* orthorhombic MoCoSi (#62): DFT (PBEsol) cell volume per atom 12.3 Å³/atom
* tetragonal BaV2SnO6 (#123): WC total magnetic moment per atom 0.08 Bohr magnetons per atom